DFT results

GFN1-xTB (tight binding) run on Si₂GeC (P4̄m2, #115) (remark: doubtful: the cell and its end members may not have kept one structure) finished: E_mix (ref. SiC and SiGe, both F4̄3m) = 196.1 meV atom⁻¹
GGA-PBE run on Si₄GeC₃ (P4̄3m, #215) finished: E_mix (ref. SiC and SiGe, both F4̄3m) = 403.6 meV atom⁻¹